First-principles data

| Crystal | Symmetry | System | Functional | Remark | Result |
|---|---|---|---|---|---|
| FeSb2 | Pnnm | (010) surface, 16.3 Å film | DFT-PBE | - | E<sub>vac</sub> − E<sub>F</sub> 4.7 eV |
| CrPS<sub>4</sub> | No. 12 | ultrathin sheet, 1 layer | rev-vdW-DF2 | - | E<sub>vac</sub> − E<sub>CBM</sub> 5.2 eV |
| wurtzite InN | P63mc | (11-20) surface, 5.3 Å film | DFT-PBEsol | - | mean NN distance 2.089 Å; slab thickness d between the centres of the outermost atoms 3.633 Å; shortest interatomic distance 2.063 Å |
| V<sub>2</sub>MoO<sub>8</sub> | - | ultrathin sheet | DFT-r2SCAN | doubtful | ionization potential 8.7 eV |